DFT (PBEsol) run on In3PAsSb (space group P3m1) (remark: doubtful) finished: G_VRH = 24.66 GPa, VRH Young's modulus = 64.01 GPa, C11 = 89.96 GPa, C12 = 36.24 GPa, C13 = 30.66 GPa
PET-MAD-S 1.6 (machine-learned potential) run on MgZnSi2N4 (space group Pc) finished: energy of mixing ΔE_mix (reference states: ZnSiN2 and MgSiN2, both in space group Pna21) = -4.019 meV/atom
PBE0@PBE run on Mg5Se2Te3 (space group C2/m) finished: theoretical band gap = 2.2 eV
DFT-LDA run on γ-TiCu(001) surface, 11.7 Å thick layer finished: surface formation energy = 3.1 J/m^2
DFT-LDA run on Al2AsP (space group P3m1), Sn substituting for P (site 2 of 2), 1 in 8 finished: theoretical largest gap near E_F = 0.794 eV, theoretical gap between the highest occupied and lowest unoccupied levels = 0.000 eV
PBE+D3(BJ) run on WS2 (tungsten(IV) sulfide) (space group P6_3/mmc), As_{S}, 1 out of 16 finished: a = 3.169 Å, lattice constant c = 11.99 Å, average nearest-neighbor distance at the 3-coordinate dopant site = 2.533 Å, lattice volume change on a per-atom basis = -0.118 %
r²SCAN+D3(BJ) run on HfSn2S5Se (space group P3m1), Cl_{Se}, 1 out of 4 finished: theoretical gap between the highest occupied and lowest unoccupied levels = 0.000 eV
rev-vdW-DF2 run on VCuO4 (space group Imma), Cr_{V}, x_Cr = 16.7% finished: a = 5.676 Å, unit-cell parameter b = 6.139 Å, lattice constant c = 7.532 Å, average nearest-neighbor distance at the 2-coordinate dopant site = 1.641 Å, lattice volume change on a per-atom basis = -0.215 %
DFT (PBEsol) run on Ru4PdNi3Si4 (space group Pm), v_{Ru} (q = 0) (site 1 of 4), 24-atom simulation cell finished: electronic DOS in a window of about ±0.4 eV centered on the Fermi energy = 0.701 states/eV per atom
AM05 run on SnGe (space group F-43m), In_{Sn}, 1 out of 16 (remark: doubtful) finished: electronic DOS in a window of about ±0.4 eV centered on the Fermi energy = 0.123 states/eV per atom
DFT (PBE) run on CsKBr2 (space group R-3m), (11-20) surface, 7.4 Å film finished: E_vac − E_CBM = 1.7 eV
PBE+D3(BJ) run on Sr2CuO2I2 (space group I4/mmm), 2D sheet, layer count 2 finished: mean NN distance = 2.560 Å, thickness d from the bottommost to the topmost atom = 16.60 Å, average layer spacing d_avg = 9.792 Å
DFT (PBEsol) run on TlBiSeTe(11-20) surface (space group R3m), 8.7 Å thick layer finished: mean NN distance = 2.861 Å, separation of the film's two opposite outermost atomic planes = 6.653 Å, shortest interatomic distance = 2.710 Å
DFT (PBEsol) run on FeCoNi (space group P3m1), Zn_{Fe}, 1 out of 9 finished: energy of substitution = -0.3 eV
DFT (PBEsol) run on In4PAs2Sb (space group Pmm2) finished: formation energy per atom = -0.1 eV per atom
PET-OMat-S (machine-learned potential) run on CoCuSi2 (space group Pmn2_1) (remark: doubtful: it relaxed to a cell whose proportions differ from the given one's by over 8%) finished: formation energy per atom = -0.2 eV per atom